First-principles data

With r²SCAN+rVV10, we obtain for a surface Si atom (bonded to N and Si, and to F and Cl of the adsorbate; 0.5 Å above the adsorbate-free surface's top heavy atom) beside reacted ClF3 (split into Cl (on Si) and 3 × F (on Si)) on dimerized Si(100) (2×1) fully covered by NH<sub>2</sub>/H pairs, one per dimer, with the NH<sub>2</sub> groups in line along one side of the row (coverage 0.85 per nm²) (remark: other products may be lower) a bond length Si-N of 1.69 Å, a bond length Si-Si of 2.34 Å, a bond length Si-F (to the adsorbate) of 1.61 Å and a bond length Si-Cl (to the adsorbate) of 2.06 Å.

Calculations on a silicon antisite on the nitrogen site complexed with a hafnium dopant on a silicon site in beta-Si<sub>3</sub>N<sub>4</sub> (charge +3, Cs symmetry) with HSE06 at r²SCAN's lattice (remark: further local modes may be missing) yield a bond length Si-N (the shortest at the defect) of 1.661 Å.